First-principles data

ordered GaP0.25As0.25Sb0.5 (space group No. 8), (010)-oriented surface, 6.2 Å thick
functional: PBEsol
ionization energy: 4.89 eV

ordered In0.25Sc0.75N (space group No. 25), substitutional Mg impurity at the Sc site (Mg_Sc) (site 3 of 3), (001) biaxial strain ε = +2% (a {10-10} plane of the underlying hexagonal structure), substituted fraction 1/12
functional: MACE-MPA-0 (machine-learned potential)
substitution energy: 2.55 eV

ordered Ga0.75Al0.25N (space group No. 6), substitutional Ge impurity at the Ga site (Ge_Ga) (site 1 of 3), 1/12 substitution
functional: PBEsol
calculated widest gap near the Fermi level: 2.243 eV
calculated gap between filled and empty levels: 0.000 eV
observed: Ga0.75Al0.25N (alloy, amorphous): optical gap = 4.1 eV (film, from transmission cutoff near 300 nm, UV-visible transmission)

As2Br6In3Y (space group No. 69)
functional: WC
remark: doubtful: the cell and its end members may not have kept one structure
energy of mixing from Y2AsBr3 and In2AsBr3 in the P4/mmm structure: 3.759 meV/atom

N-melilite La2N4O3Si3, (100)-oriented surface, 11.7 Å thick
functional: WC
ionization energy: 4.06 eV

ZrTiTe2Se2, sheet
functional: LDA
remark: doubtful: it includes the strain energy of another functional's geometry
energy of mixing from ZrTiSe4 and ZrTiTe4 as such sheets: 6.027 meV/atom

ordered SnS1.5Se0.5 (space group No. 26), substitutional Bi impurity at the Se site (Bi_Se), 1/4 substitution
functional: r²SCAN
remark: doubtful: the run may have ended in a false, metastable or unconverged electronic or spin state
calculated gap between filled and empty levels: 0.000 eV

As2O8Sr3 (space group No. 166)
functional: HSEsol
calculated widest gap near the Fermi level: 6.021 eV
calculated gap between filled and empty levels: 6.021 eV